DFT results

The (001) face of cubic CsI in Fm-3m (11.4 Å film) was studied in r2SCAN meta-GGA, where its calculated smallest direct gap equals 4.626 eV. In the lab, bulk CsI (Pm-3m) shows a band gap of 6.4 eV.
Within HSE06@PBE, the (110) face of cubic CdSe in F-43m (10.9 Å film) is found to have a calculated smallest direct gap of 1.951 eV. Experiment gives bulk CdSe (zincblende, F-43m) a band gap of 1.67 eV.
The (10-10) surface of NaBaP in P-62m (20.4 Å film) was studied in HSE06@PBE, where its calculated smallest direct gap equals 1.171 eV.
hexagonal NaBeAs in P6_3/mmc was studied in HSEsol, where its calculated smallest direct gap equals 2.172 eV.
Within HSE06 hybrid DFT, the (11-20) face of wurtzite MgO (13.2 Å film) is found to have a calculated smallest direct gap of 4.695 eV. Experimentally, bulk MgO (rock-salt, Fm-3m) has a band gap of 7.8 eV (approximate).
Within WC, the (100) face of rutile SnO2 (11.9 Å film) is found to have a calculated smallest direct gap of 1.426 eV. When SnO2 (P42/mnm) is measured, the band gap is 3.7 eV (n-type).
The (11-20) surface of Ti2Pt2GeSi in R3m (10.4 Å film) was studied in r2SCANh, where its calculated smallest direct gap equals 0.592 eV.
A (001) film of InI (about 12 Å thick, with Au for the outermost In) was studied in HSEsol, where its calculated smallest direct gap equals 1.773 eV.
anticotunnite Na2S was studied in HSE06 hybrid DFT, where its calculated smallest direct gap equals 3.146 eV.
Within HSE06@PBE, the (111) face of cubic Mg2Si (18.3 Å film) is found to have a calculated smallest direct gap of 1.671 eV. Measurements on bulk Mg2Si (fluorite, Fm-3m) find a smallest direct gap of 2.1 eV (Γ15 to Γ1 transition, from optical spectra).
Within GGA-PBEsol, the (001) surface of Al4SiO8 in C2/m (7.4 Å film) is found to have a calculated smallest direct gap of 2.448 eV. Experiment gives bulk Al4SiO8 (mullite, Pbam) a band gap of 7.7 eV (single crystal, electron energy loss).
Within r2SCAN+rVV10, corundum-type In2O3 in R-3c is found to have a calculated smallest direct gap of 1.770 eV. In the lab, In2O3 (Ia-3) shows a band gap of 2.6 eV.